Q: What does DFT-r2SCAN give for SbInO<sub>3</sub> [#62]?
A: The mean electron mass is 0.69 m_e.

Q: What does BLYP give for ordered Mg<sub>0.4</sub>Zn<sub>0.6</sub>O [#44] ((001) in-plane biaxial strain of -3%)?
A: The mean electron mass is 0.27 m_e.